Simulation summary

r²SCAN+rVV10 predicts that MnSn2 [I4/mcm] has a net spin moment of 0.00 Bohr magnetons per atom.
r²SCAN+rVV10 predicts that triclinic KH₂S₃ [P1] has an average volume per atom of 20.4 Å³/atom.
DFT (PBEsol) gives hexagonal Sc₂Tc₃Ga [P6₃/mmc] a density ρ of 7.67 g/cm3 and a density of states at the Fermi level of 0.64 per eV per atom.
r2SCAN meta-GGA predicts that a neutral O-site vacancy in rhombohedral Tl₃HgRu₄O₁₄ [R3̄m] (O-rich) has a defect formation energy of 0.74 eV.
DD-r²SCANH with spin-orbit coupling predicts that Sb8O9 [R3m] has a computed band gap Eg of 3.00 eV.
r2SCAN meta-GGA gives the (101) facet of tetragonal SrAl₂ThO₆ [P4/mmm] a surface energy σ of 1.61 J m-2.
r²SCAN+U+rVV10 predicts that mcbirneyite (copper(II) orthovanadate) has a net spin moment of 0.00 Bohr magnetons per atom.
r2SCAN meta-GGA predicts that the (001) facet of orthorhombic HfTa₂N₄ [Cmcm] has a work function Φ of 3.69 eV.
HSE06 hybrid DFT predicts that hexagonal LaInS₂ [P6₃/mmc] has a computed band gap Eg of 1.95 eV.
HSE06 hybrid DFT gives monoclinic ZrTi₄MoO₁₃ [C2/m] a computed smallest direct band-gap energy Eg,dir of 3.19 eV.
r2SCAN meta-GGA gives trigonal NiCuGa₃ [P3m1] a shear modulus G of 67 GPa and an elastic modulus of 171 GPa.
r2SCAN meta-GGA predicts that trigonal CsPa₂P₃ [P3̄m1] has a ΔHf of -1.14 eV/atom.